DFT results

Hf2Pd2Ga3 [C2/m, #12] by r2SCAN meta-GGA => size of the Pd NMR quadrupolar coupling C_Q 82.1 MHz, frequency of the uppermost Pd NQR line 24.6 MHz
Ti6MnIn2 [P-62m, #189] by r2SCAN meta-GGA => size of the In NMR quadrupolar coupling C_Q 318 MHz, frequency of the uppermost In NQR line 53.1 MHz
Sc2MgCSb [P4/mmm, #123] by r2SCAN meta-GGA => size of the Sb NMR quadrupolar coupling C_Q 69.2 MHz, frequency of the uppermost Sb NQR line 20.8 MHz
CeNiV2O8 [P-3m1] by r²SCAN+U => size of the V NMR quadrupolar coupling C_Q 0.322 MHz, frequency of the uppermost V NQR line 0.069 MHz
Zn(HF)2(AsF6)2 [P-1, #2] by r²SCAN+rVV10 => size of the As NMR quadrupolar coupling C_Q 21.9 MHz, frequency of the uppermost As NQR line 11.6 MHz, main component V_zz of the EFG tensor at H 3.07 ×10²¹ V/m², EFG asymmetry parameter η at the H site 0.02, size of the H NMR quadrupolar coupling C_Q 0.212 MHz, frequency of the uppermost H NQR line 0.160 MHz
TiNbMnFe [P4mm, #99] by r2SCAN meta-GGA => size of the Nb NMR quadrupolar coupling C_Q 6.40 MHz, frequency of the uppermost Nb NQR line 1.07 MHz, main component V_zz of the EFG tensor at Mn 0.79 ×10²¹ V/m², EFG asymmetry parameter η at the Mn site 0.00, size of the Mn NMR quadrupolar coupling C_Q 6.28 MHz, frequency of the uppermost Mn NQR line 1.88 MHz
MoO3 [R3c, #161] by r2SCAN meta-GGA => size of the O NMR quadrupolar coupling C_Q 2.01 MHz, frequency of the uppermost O NQR line 0.566 MHz
V4MoMn [P4/mmm, #123] by r2SCAN meta-GGA => size of the Mn NMR quadrupolar coupling C_Q 15.9 MHz, frequency of the uppermost Mn NQR line 4.78 MHz
KNaNbBr6 [P-31c, #163] by r²SCAN+rVV10 => size of the Na NMR quadrupolar coupling C_Q 0.530 MHz, frequency of the uppermost Na NQR line 0.267 MHz, main component V_zz of the EFG tensor at Nb 13.6 ×10²¹ V/m², EFG asymmetry parameter η at the Nb site 0.02, size of the Nb NMR quadrupolar coupling C_Q 106 MHz, frequency of the uppermost Nb NQR line 17.6 MHz
NiO2 [R-3m] by r²SCAN+U+rVV10 => size of the O NMR quadrupolar coupling C_Q 2.47 MHz, frequency of the uppermost O NQR line 0.740 MHz
Sb2AsS4Cl [C2/m, #12] by r²SCAN+rVV10 => size of the Cl NMR quadrupolar coupling C_Q 10.2 MHz, frequency of the uppermost Cl NQR line 5.61 MHz
BaAg2GeTe3S [P1, #1] by r²SCAN+rVV10 => size of the Ge NMR quadrupolar coupling C_Q 7.94 MHz, frequency of the uppermost Ge NQR line 1.27 MHz, main component V_zz of the EFG tensor at S 12.7 ×10²¹ V/m², EFG asymmetry parameter η at the S site 0.67, size of the S NMR quadrupolar coupling C_Q 21.2 MHz, frequency of the uppermost S NQR line 11.4 MHz
SrRhZnGa [R3m, #160] by r2SCAN meta-GGA => size of the Ga NMR quadrupolar coupling C_Q 56.0 MHz, frequency of the uppermost Ga NQR line 28.0 MHz
NaTbO2 [I4_1/amd, #141] by r2SCAN meta-GGA => size of the O NMR quadrupolar coupling C_Q 0.376 MHz, frequency of the uppermost O NQR line 0.100 MHz
Nb3Ni6Al2 [Im-3m] by r2SCAN meta-GGA => size of the Ni NMR quadrupolar coupling C_Q 7.46 MHz, frequency of the uppermost Ni NQR line 3.81 MHz, main component V_zz of the EFG tensor at Al 1.63 ×10²¹ V/m², EFG asymmetry parameter η at the Al site 0.00, size of the Al NMR quadrupolar coupling C_Q 5.79 MHz, frequency of the uppermost Al NQR line 1.74 MHz
BaMgAg2Zn [Imm2] by r2SCAN meta-GGA => size of the Mg NMR quadrupolar coupling C_Q 2.79 MHz, frequency of the uppermost Mg NQR line 0.826 MHz, main component V_zz of the EFG tensor at Zn -2.50 ×10²¹ V/m², EFG asymmetry parameter η at the Zn site 0.22, size of the Zn NMR quadrupolar coupling C_Q 7.38 MHz, frequency of the uppermost Zn NQR line 2.19 MHz
Cs2LiVS4 [Fddd] by r²SCAN+rVV10 => size of the Li NMR quadrupolar coupling C_Q 0.053 MHz, frequency of the uppermost Li NQR line 0.027 MHz, main component V_zz of the EFG tensor at V 0.38 ×10²¹ V/m², EFG asymmetry parameter η at the V site 0.23, size of the V NMR quadrupolar coupling C_Q 0.478 MHz, frequency of the uppermost V NQR line 0.102 MHz
La2O2Se [P-3m1, #164] by r2SCAN meta-GGA => size of the O NMR quadrupolar coupling C_Q 0.837 MHz, frequency of the uppermost O NQR line 0.251 MHz, main component V_zz of the EFG tensor at Se 4.28 ×10²¹ V/m², EFG asymmetry parameter η at the Se site 0.00
BaZn2SnSi [I4mm, #107] by r2SCAN meta-GGA => size of the Zn NMR quadrupolar coupling C_Q 5.99 MHz, frequency of the uppermost Zn NQR line 1.62 MHz, main component V_zz of the EFG tensor at Sn 10.1 ×10²¹ V/m², EFG asymmetry parameter η at the Sn site 0.00, main component V_zz of the EFG tensor at Si 2.59 ×10²¹ V/m², EFG asymmetry parameter η at the Si site 0.00
C15H10BrClO3S [P-1] by r²SCAN+rVV10 => size of the Br NMR quadrupolar coupling C_Q 566 MHz, frequency of the uppermost Br NQR line 283 MHz, main component V_zz of the EFG tensor at Cl 34.8 ×10²¹ V/m², EFG asymmetry parameter η at the Cl site 0.11, size of the Cl NMR quadrupolar coupling C_Q 68.7 MHz, frequency of the uppermost Cl NQR line 34.4 MHz
KCuScS3 [P2_1/m, #11] by r2SCAN meta-GGA => size of the Cu NMR quadrupolar coupling C_Q 33.7 MHz, frequency of the uppermost Cu NQR line 18.1 MHz, main component V_zz of the EFG tensor at Sc 1.40 ×10²¹ V/m², EFG asymmetry parameter η at the Sc site 0.17, size of the Sc NMR quadrupolar coupling C_Q 7.45 MHz, frequency of the uppermost Sc NQR line 1.59 MHz
ThMoB4 [Cmmm, #65] by r2SCAN meta-GGA => size of the Mo NMR quadrupolar coupling C_Q 1.25 MHz, frequency of the uppermost Mo NQR line 0.375 MHz
Zn6Ga2Al [P-1, #2] by r2SCAN meta-GGA => size of the Al NMR quadrupolar coupling C_Q 2.92 MHz, frequency of the uppermost Al NQR line 0.779 MHz
RbIF6 [R-3, #148] by r2SCAN meta-GGA => size of the I NMR quadrupolar coupling C_Q 3.08 MHz, frequency of the uppermost I NQR line 0.923 MHz, main component V_zz of the EFG tensor at F 13.2 ×10²¹ V/m², EFG asymmetry parameter η at the F site 0.08